* PbSr3O4 (Pm-3m, No. 221), with the lattice vectors of Sr3CaO4: PBEsol+U bulk modulus B0 121 GPa
* Cs5KBi2 (P-6m2): SevenNet-0 (machine-learned potential) bulk modulus B0 11 GPa
* CsCl-type nickel monoaluminide: optB88-vdW bulk modulus B0 159 GPa [lab value: bulk modulus 166 GPa]
* InB6N4P3 (Imm2, No. 44): PET-OMat-S (machine-learned potential) bulk modulus B0 200 GPa
* Co3Mn (R-3m, No. 166): MACE-MPA-0 (machine-learned potential) bulk modulus B0 124 GPa
* RhLaH6 (R-3m, No. 166): DFT-PBEsol bulk modulus B0 72 GPa
* HgSbP (R3m, No. 160): vdW-DF-C09 bulk modulus B0 49 GPa
* Ni2TiZrSi2 (R3m, No. 160), with the lattice vectors of ZrTiPt2Si2: DFT-PBEsol bulk modulus B0 74 GPa